Simulation summary

Formula; Symmetry; Case; Functional; Remark; Result
TbNiP(11-24) surface; P63/mmc, no. 194; no spin; r²SCAN; -; surface energy 1.56 J/m2
glaserite K3Na(SO4)2; -; -; HSE06; -; calculated least direct gap 7.57 eV
Y3SbSe3; I4132, no. 214; -; r2SCAN+rVV10; -; "density 5.06 g/cm³; energy above competing phases 29 meV/atom; cohesive energy 5.36 eV/atom"
Ti9W2O24; C2; -; r2SCAN+rVV10; -; "shear modulus 62 GPa; Young's modulus 161 GPa"
ordered HfGe0.5Si1.5; Amm2, no. 38; -; r²SCAN; -; net magnetic moment 0.00 μB/atom
Ta2Co3Ru; P63/mmc, no. 194; Cu at infinite dilution; r²SCAN; -; "heat of solution of Cu 0.22 eV; heat of solution of Cu at saturation 0.22 eV; change of volume by one atom of Cu -3.0 Å³; excess of the heat at saturation over that from the element 0.00 eV"
TlRu11O44(IO3); P1, no. 1; -; optB86b-vdW; -; formation energy -0.73 eV/atom
CoNi7; Fm-3m; (211) surface; r²SCAN; on the CoNi side of (211), with the saddle 0.23 eV below the gas; barrier to splitting gaseous H2O in r2SCAN 0.00 eV
PdIn2; Fm-3m, no. 225; -; r²SCAN; -; net magnetic moment 0.00 μB/atom
UAl2Si(001) surface; P4/mmm, no. 123; -; r²SCAN; on the USi side of (001), next to Si and U; energy of H2's fragments side by side in r2SCAN 0.24 eV
Tl3AgI4; Pmmn, no. 59; -; DD-RSH-CAM with spin-orbit coupling; -; calculated excess of the least direct gap over the band gap by DD-RSH-CAM 0.12 eV
V3W13SnAs; I4mm, no. 107; -; r²SCAN; the magnetic order is undecided; net magnetic moment 0.08 μB/atom
AlVO4; P3121, no. 152; -; r²SCAN; -; "shear modulus 17 GPa; Young's modulus 36 GPa"
Cs2MgCl4(010) surface; Pnma, no. 62; -; r2SCAN+rVV10; perhaps lowered by a distortion; surface energy 0.20 J/m2
Li2(NH3)2Te; C2/m, no. 12; -; vdW-DF3-opt2; -; "density 2.20 g/cm³; energy above competing phases 13 meV/atom"
Cu4CdZnGe2O8; P1, no. 1; -; r²SCAN; -; net magnetic moment 0.00 μB/atom
Ca12Ga8Al3Si12AsN36(010) surface; P1, no. 1; -; r²SCAN; -; surface energy 1.44 J/m2
Zr28Ti8In8Pb5SnC20Bi6Te; Cm, no. 8; -; r²SCAN; -; formation energy -0.75 eV/atom
ZnBeF4; I41/amd, no. 141; -; PBE0; -; calculated band gap 8.89 eV
Na2Y2Zr2N5; P-3m1, no. 164; -; r2SCAN+rVV10; -; "shear modulus 35 GPa; Young's modulus 94 GPa"
NaAlSe2; I4/mcm, no. 140; -; r2SCAN+rVV10; -; "binding energy of a hydrogen-like donor 26.46 meV; orbital radius of a hydrogen-like donor 23.7 Å; static permittivity that screens a point charge 11.5"
La3YSe6; Ia-3, no. 206; Ca replacing La; the study of a defect (r2SCAN, against HSE06's band edges, with one trapped carrier's self-interaction removed); -; defect's formation energy in mid-gap, under the growth that favours it 0.37 eV
MnScCrO8; Pmmn, no. 59; -; r2SCAN+rVV10; -; volume 16.9 Å³/atom
Sr6Fe4O13; Cmmm, no. 65; -; r2SCAN+U; -; volume 13.2 Å³/atom